Simulation summary

## V_N near the Si3N4/GaN(1-100) interface, 2.5 Å into the amorphous Si3N4 from interface 2, at a site bonded to 3 Si
hybrid DFT (HSE06) results
remark: one site in one model
net spin moment (charge state +3): 0.00 μB
shortest distance across the vacancy, Si-Si (charge state +3): 2.89 Å

## cyclo[CH(SiCl3)CHCHCHCH](ads) → Cp(ads) + SiCl3(ads) on Si-terminated ZrSi2(021), axes c < a < b
rev-vdW-DF2 results
remark: this method missed its lab check
activation barrier from the adsorbed reactant: 1.61 eV
energy of the transition state relative to the gas-phase reactant: 0.12 eV